| compound | functional | remark | result |
|---|---|---|---|
| Fm-3m CoSi2(110) on Pm-3m SrTiO3(110) | r2SCAN+rVV10 with HSE06 band edges | this method failed a lab check: a barrier's change between two metals on one substrate | barrier height ΦBn 0.181 eV; barrier height ΦBp 3.15 eV |
| fcc aluminum (110)/hexagonal InGaO3 (11-20) | r2SCAN+rVV10 with HSE06 band edges | this method failed a lab check: a barrier's change between two metals on one substrate | barrier height ΦBn -0.179 eV; barrier height ΦBp 3.48 eV |
| Ag(111) on ZrO2(001) (baddeleyite structure) | r2SCAN+rVV10 with HSE06 band edges | - | barrier height ΦBn 1.13 eV |
| orthorhombic platinum silicide (100)/tetragonal barium orthostannate (001) | r2SCAN+rVV10 with HSE06 band edges | this method failed a lab check: a barrier's change between two metals on one substrate | barrier height ΦBn 0.507 eV; barrier height ΦBp 3.91 eV |
| fcc aluminum (111)/antifluorite potassium sulfide (111) | r2SCAN+rVV10 with HSE06 band edges | this method failed a lab check: a barrier's change between two metals on one substrate | barrier height ΦBn 2.60 eV; barrier height ΦBp 0.759 eV |
| fcc cobalt (111)/orthorhombic strontium zinc oxide (001) | r2SCAN+rVV10 with HSE06 band edges | this method failed a lab check: a barrier's change between two metals on one substrate | barrier height ΦBn 0.798 eV; barrier height ΦBp 3.06 eV |
| P63/mmc Os(10-11) on 6H SiC(10-10) | r2SCAN+rVV10 with HSE06 band edges | this method failed a lab check: a barrier's change between two metals on one substrate | barrier height ΦBn 1.56 eV; barrier height ΦBp 1.36 eV |
| Hf2Tm2O7/gallium nitride interface | r2SCAN with hybrid band edges | a learned potential made the glass; this method failed a lab check: barrier for electrons; 4f levels left out | ΔEc (insulator minus the semiconductor) 1.66 eV |